At the rev-vdW-DF2 level, CH2CH2OH adsorbate on Ru(0001) predosed with 2.9 tmm per square nanometre (1.02 nm² cell, tmm: trimethylenemethane) shows an internal O-H bond length of the adsorbate of 0.98 Å.